Computed values

r2SCAN run on La2Rh4AlGe3 (space group P-4m2) finished: nearest neighbours (Rh–Ge) = 2.49 Å, nearest neighbours (Rh–Al) = 2.52 Å, nearest neighbours (La–Rh) = 3.24 Å
r²SCAN+rVV10 run on C26H26Br2CuN6O2S2 (space group P-1) finished: nearest neighbours (N–Cu) = 1.99 Å, nearest neighbours (H–Br) = 2.26 Å
r²SCAN+rVV10 run on NaRuBr6 (space group P42/m) finished: nearest neighbours (Ru–Br) = 2.47 Å, nearest neighbours (Na–Br) = 2.89 Å
r2SCAN run on Y4ZnIn (space group P4/mmm) finished: nearest neighbours (Y–Zn) = 3.12 Å, nearest neighbours (Y–In) = 3.26 Å
r2SCAN run on Fe2Rh5Pt (space group I4/mmm) finished: nearest neighbours (Fe–Rh) = 2.68 Å, nearest neighbours (Rh–Pt) = 2.68 Å, nearest neighbours (Rh–Rh) = 2.68 Å
r2SCAN run on La8GaAl2 (space group C2/m) finished: nearest neighbours (La–Ga) = 3.15 Å, nearest neighbours (La–Al) = 3.27 Å
r²SCAN+rVV10 run on Pa2Br8Cl (space group C2/m) finished: nearest neighbours (Pa–Br) = 2.66 Å, nearest neighbours (Pa–Cl) = 2.78 Å
r2SCAN run on RbNaPdF6 (space group P312) finished: nearest neighbours (Pd–F) = 1.92 Å, nearest neighbours (Na–F) = 2.30 Å, nearest neighbours (Rb–F) = 2.80 Å
r2SCAN run on CuZnGe2O6 (space group C2/c) finished: nearest neighbours (Ge–O) = 1.72 Å, nearest neighbours (Cu–O) = 1.93 Å, nearest neighbours (Zn–O) = 1.93 Å
r2SCAN run on Au3GaSn (space group P21/m) finished: nearest neighbours (Au–Ga) = 2.63 Å, nearest neighbours (Au–Sn) = 2.75 Å
r2SCAN run on MgTaNiIr (space group F-43m) finished: nearest neighbours (Mg–Ir) = 2.68 Å, nearest neighbours (Mg–Ni) = 2.68 Å, nearest neighbours (Ta–Ni) = 2.68 Å
r2SCAN run on CaAg3Al2 (space group Cmmm) finished: nearest neighbours (Al–Al) = 2.69 Å, nearest neighbours (Ag–Al) = 2.70 Å, nearest neighbours (Ca–Ag) = 3.10 Å
r2SCAN run on Nb6MoPt (space group I4/mmm) finished: nearest neighbours (Nb–Nb) = 2.81 Å, nearest neighbours (Nb–Mo) = 2.82 Å, nearest neighbours (Nb–Pt) = 2.82 Å
r²SCAN+rVV10 run on CsCu2NbTe4 (space group Pna21) finished: nearest neighbours (Cu–Te) = 2.59 Å, nearest neighbours (Nb–Te) = 2.62 Å, nearest neighbours (Cs–Te) = 3.76 Å
r²SCAN+rVV10 run on Mn2GeTe4 olivine finished: nearest neighbours (Ge–Te) = 2.59 Å, nearest neighbours (Mn–Te) = 2.80 Å
r²SCAN+rVV10 run on C20H17F5N2O2 (space group P1) finished: nearest neighbours (C–H) = 1.08 Å, nearest neighbours (C–N) = 1.27 Å, nearest neighbours (C–F) = 1.33 Å, nearest neighbours (C–O) = 1.34 Å, nearest neighbours (C–C) = 1.38 Å